DFT results

At the r2SCAN-L level, rhombohedral Ag2 O8 Pb1 Se2 (space group R-3m) shows a calculated min. direct gap of 2.172 eV.
At the DFT-LDA level, NbW3CN3 (space group Amm2) shows a calculated VBM–CBM gap of 0.0 eV.
According to HSE06 hybrid DFT, tetragonal LiAgAl2Te4 (lithium silver aluminum telluride) (space group I-42m) has a ΔHf of -0.7 eV per atom.
According to revPBE0, ScGaAlN3 (space group Imm2) has a calculated VBM–CBM gap of 3.7 eV.